{"formula": "S adsorbed on clean Cu(111), coverage 6.1 nm⁻²", "case": "reaction H2S(g) → S(surface) + H2(g), 0.66 nm² surface cell", "xc": "RPBE//r²SCAN+rVV10", "remark": "r2SCAN+rVV10 missed its lab check", "mean reaction energy (from zero up to this coverage) [eV]": -0.61}
{"formula": "S adsorbed on clean Ru(0001), coverage 4.0 nm⁻²", "case": "reaction H2S(g) → S(surface) + H2(g), 0.76 nm² surface cell", "xc": "RPBE//r²SCAN+rVV10", "remark": "r2SCAN+rVV10 missed its lab check", "mean reaction energy (from zero up to this coverage) [eV]": -2.13}
{"formula": "initially unpassivated, dimerized silicon (100) in the buckled p(2×2) structure, after adsorbing 10.2 chlorine atoms per nm²", "case": "reaction 1/2 Cl2(g) → Cl(surface), 1.18 nm² surface cell", "xc": "HSE06//r²SCAN+rVV10", "remark": "r2SCAN+rVV10 missed its lab check on metals; a rebuilt layer, which a real surface needn't reach", "mean reaction energy (from zero up to this coverage) [eV]": -2.16, "mean reaction energy (from 8.5 per nm² up to this coverage) [eV]": -1.69}
{"formula": "S adsorbed on clean Al(111), coverage 14.5 nm⁻²", "case": "reaction H2S(g) → S(surface) + H2(g), 0.83 nm² surface cell", "xc": "RPBE//r²SCAN+rVV10", "remark": "r2SCAN+rVV10 missed its lab check; a rebuilt layer, which a real surface needn't reach", "mean reaction energy (from zero up to this coverage) [eV]": -1.32}